Simulation summary

* MoS₂, atomically thin sheet: PBEsol CBM depth below vacuum 4.15 eV
* fcc Y (Fm-3m): MACE-MPA-0 (machine-learned potential) incompressibility 42 GPa [observed: Y (hexagonal, P63/mmc): bulk modulus = 41.2 GPa]